Task: estimate the PET-MAD-S 1.6 (machine-learned potential) result for Hf4AlAsN2 (space group P-6m2).
Answer: elastic constant C44 145.3 GPa, Poisson's ratio (Hill average) 0.203, longitudinal speed of sound in a polycrystal 5.221 km/s, transverse speed of sound in a polycrystal 3.186 km/s and elastic Debye temperature 420.2 K

Q: What does PET-OMat-S (machine-learned potential) give for zinc-blende ZnS (space group F-43m) (+0.5% biaxial strain in the (111) plane)?
A: The energy relative to the unstrained cell is 0.455 meV/atom and the mean in-plane stress, positive in tension is 0.721 GPa.